Calculations on gaseous Zn(acac)2(CO) (acac: acetylacetonato) with PBE0-D3(BJ) yield a molecular dipole of 0.12 D, an E_HOMO of -6.66 eV, a calculated ε_LUMO − ε_HOMO of 5.39 eV, a ZPE of 607.4 kJ/mol, an absolute entropy at 298 K (standard state) of 662 J/(mol K) and a harmonic ν̃ of the most intense IR band of 1645 1/cm.
With PBE0-D3(BJ), we obtain for gaseous [ZnCl(SMe)]2 a molecular dipole of 1.03 D, an E_HOMO of -7.61 eV, a calculated ε_LUMO − ε_HOMO of 5.97 eV, a ZPE of 214.6 kJ/mol, an absolute entropy at 298 K (standard state) of 509 J/(mol K) and a harmonic ν̃ of the most intense IR band of 411 1/cm.
With ωB97X-D3(BJ), we obtain for gaseous RuH(dmbd)I(CO)2 (dmbd: 2,3-dimethylbutadiene) (remark: a species has a lower, rearranged form) a μ_tot of 6.69 D.
With ωB97M-V without VV10//ωB97X-D3(BJ), we obtain for gaseous InO2 (name: indium dioxide) a μ_tot of 2.93 D.
With ωB97M-V without VV10//ωB97X-D3(BJ), we obtain for gaseous Ti(C5Me5) (name: (pentamethylcyclopentadienyl)titanium) (remark: a ground state's spin is unsure) a μ_tot of 2.19 D.
Calculations on the Ge + Ru system (two neutral atoms in free space) (lowest electronic state found, positive when Ru carries the partial positive charge) with scalar-relativistic r2SCAN yield a μ(R = 0.7 Å) of -1.90 D, a μ(R = 0.8 Å) of -2.12 D, a μ(R = 0.9 Å) of -2.31 D, a μ(R = 1 Å) of -2.06 D, a μ(R = 1.1 Å) of -0.87 D and a μ(R = 1.2 Å) of 0.43 D.
With ωB97M-V without VV10//ωB97X-D3(BJ), we obtain for gaseous Rh(OAc)3 (name: tris(acetato)rhodium) a μ_tot of 0.14 D.
Calculations on gaseous Ir(CH3O)F5 with ωB97X-D3(BJ) yield a μ_tot of 4.83 D.
With ωB97X-D3(BJ), we obtain for gaseous CH3N(CH3)SiH(SiH3)N(CH3)CH3 a μ_tot of 1.39 D.
Calculations on gaseous HfSn(OtBu)6 (from the crystal with space group P3, 3 formula units per primitive cell) with rev-vdW-DF2 yield a total dipole moment μ_tot of 1.83 D, a mean Hf–O bond distance of 2.125 angstrom, a mean Sn–O bond distance of 2.125 angstrom and a mean bridged Hf-Sn distance of 3.214 Å.
Calculations on an isolated pair of neutral H and Ba atoms (lowest electronic state found, positive if the Ba end is positive) with scalar-relativistic r2SCAN yield a μ(R = 0.6 Å) of -0.13 D, a μ(R = 0.7 Å) of 0.27 D, a μ(R = 0.8 Å) of 0.47 D, a μ(R = 0.9 Å) of 0.52 D, a μ(R = 1 Å) of 0.52 D and a μ(R = 1.1 Å) of 0.59 D.
With PBE0-D3(BJ), we obtain for gaseous ScCl3(CO) a molecular dipole of 2.13 D, an E_HOMO of -9.04 eV, a calculated ε_LUMO − ε_HOMO of 5.91 eV, a ZPE of 28.4 kJ/mol, an absolute entropy at 298 K (standard state) of 396 J/(mol K) and a harmonic ν̃ of the most intense IR band of 467 1/cm.